- AgScGe in Pnma: DFT (r2SCAN) R(450 nm) 50 %, R(550 nm) 54 %, R(633 nm) 56 %, R(650 nm) 56 %
- Ca4Se3Cl2 in C2/m: r2SCAN+rVV10 shifted to the HSE06 gap n at 589 nm along the indicatrix axis 56° from the crystallographic c axis 2.02, refractive index at 589 nm in a direction 23° from the a axis 2.10, refractive index at 589 nm for light polarized along b 2.12
- Sn2AuIr in P-3m1: DFT (r2SCAN) formation enthalpy -0.22 eV per atom
- BiLa6Sb3As2 in C2/m: r2SCAN+rVV10 formation enthalpy -1.56 eV per atom